At the DFT-r2SCAN level, zirconium pyrophosphate (#58) shows a formation energy of -2.84 eV/atom.
At the DFT-r2SCAN level, SrAlSnH (P63mc) shows a volume of 23.0 Å³/atom.